First-principles data

Task: estimate the optB88-vdW//rev-vdW-DF2 result for the reaction Mo(PhEt)2* + O* → Mo(PhEt)* + cyclo[C(CH2CH3)(O)CHCHCHCHCH]* on Mo(321) (PhEt: ethylbenzene) (remark: this method puts whole depositions too far uphill).
Answer: reaction energy with each species adsorbed separately 1.15 eV

Task: estimate the optB88-vdW//rev-vdW-DF2 result for the reaction Al(C2H5)2(Cp)* → Al(C2H5)(Cp)* + C2H5* on Al/Co-terminated CoAl(110) (remark: this method puts whole depositions too far uphill).
Answer: reaction energy with each species adsorbed separately -0.26 eV